Compound, Symmetry, System, Method, Remark, Result
the aqueous cleavage of the Al-O bond of AlF2(H2O)-OAl(OH)2(H2O) (a cluster model of Al2O3) by HF with H3O⁺, -, "3 further explicit waters, etchant at 1 mol/L, its parts already together, a path on which the metal first binds the new group", ωB97M-V/C-PCM//B3LYP-D4, "this method missed its lab check; includes the metal's uptake of water; the metal may hold too few waters; forms with a further bridge, which can be much lower, were left out", "Gibbs energy of the reactant complex relative to the separated reactants (25 °C) -89.3 kJ/mol; Gibbs energy of the first transition state relative to the separated reactants (Al-F forms, 25 °C) -63.2 kJ/mol; Gibbs energy of the intermediate relative to the separated reactants (with the bond whole and a new group other than water on the metal, 25 °C) -124.2 kJ/mol; Gibbs energy of the second transition state relative to the separated reactants (Al-O breaks, 25 °C) -80.2 kJ/mol; Gibbs energy of the product complex relative to the separated reactants (25 °C) -84.0 kJ/mol"
amorphous Ga-Zn-O with Ga:Zn = 5:1, -, "Ga atom (bonded to 4 O; 3.56 Å from the defect) at interstitial H (charge +1; as a hydroxyl; nearest metals Ga at 2.4 Å, Ga at 2.4 Å, Ga at 2.6 Å, Zn at 2.7 Å and Zn at 3.1 Å)", r2SCAN meta-GGA, "not checked against measurements; a learned potential made the glass; without the cell's charged background, about 0.2 eV higher per unit of positive charge; with the core hole its sign may differ", initial-state Ga 1s binding-energy shift (relative to its element's mean in the defect-free film) 0.50 eV; initial-state Ga 1s binding-energy shift (relative to the same atom without the defect) -0.02 eV
Ti2AlC, P63/mmc, "Sn migration by the vacancy mechanism, on Al's site, paired with a vacancy of Al", r2SCAN meta-GGA, this method missed its lab check; diffusion in real samples may be far faster, activation energy of diffusion with equilibrium vacancies (against bulk Al) 3.77 eV
bixbyite In2O3, -, "pair made of a zinc-on-indium substitution and a titanium-on-indium substitution, charge 0, on the In site with 6 O at 2.18 Å and the In site with 6 O at 2.13 to 2.23 Å, atom: O with 1 Ti at 1.86 Å and 2 In at 2.15 to 2.26 Å, 1.9 Å from the defect", HSE06 ΔSCF on r2SCAN geometries, such values missed their lab check, core-level O 1s binding-energy shift (relative to the perfect crystal) -0.18 eV
fluorite CaF2, -, platinum interstitial, HSE06 hybrid DFT, a lower state may be missing; a further charge may be stable; this method missed its lab check, lowest stable charge -2 e
Si_Ga near the interface of the SiO2-capped polar faces of GaN, -, "at a depth of 3.3 Å in GaN, measured from interface 1 between its Ga face (0001) and SiO2", TASK, one site in one model; shallow levels aren't counted, stable charge with the Fermi level at the VBM of GaN 1 e; stable charge with the Fermi level at the CBM of GaN 0.00 e
gaseous Hf(MeCp)Me, -, name: methyl(methylcyclopentadienyl)hafnium, G0W0@ωB97X-D3(BJ)//ωB97X-D3(BJ), not checked against measurements; spin-contaminated, "binding energy of occupied level 7 (counted from the highest, with levels of like energy grouped) 13.3 eV; binding energy of occupied level 8 (counted from the highest, with levels of like energy grouped) 13.7 eV; binding energy of occupied level 9 (counted from the highest, with levels of like energy grouped) 14.8 eV; binding energy of occupied level 10 (counted from the highest, with levels of like energy grouped) 14.8 eV; binding energy of occupied level 11 (counted from the highest, with levels of like energy grouped) 16.9 eV; binding energy of occupied level 12 (counted from the highest, with levels of like energy grouped) 17.8 eV"
"In-Ga-Zn oxide (amorphous, 1:4:1 metal atomic ratio)", -, "O atom (bonded to 3 Ga; 3.55 Å from the defect) at an O vacancy holding two H (charge 0; as two H on metals; the missing O was bonded to 3 Ga and 1 Zn; nearest metals Ga at 1.7 Å, Ga at 2.0 Å, Ga at 2.4 Å, Zn at 2.7 Å and Ga at 3.5 Å)", LAK on r2SCAN geometries, such values missed their lab check; a learned potential made the glass, quadrupole coupling C_Q of ¹⁷O 5.35 MHz